{"formula": "clean Ni(111) surface", "case": "surface Ni atom (bonded to 9 Ni, and to Mo of the adsorbate; 0.2 Å below the adsorbate-free surface's top heavy atom) beside the adsorbed product of the step MoCl5 → MoCl4* + Cl*, surface concentration Γ = 1.20 nm⁻²", "xc": "RPBE ΔSCF on r²SCAN+rVV10 geometries", "remark": "its lab check passed, but had no case like this; its calibration, in a metal, may not carry over; the product may have lower forms; about the mean of a spin-split line", "Ni 2p3/2 core-level binding energy relative to EF (calibrated against one experimental peak) [eV]": 852.44}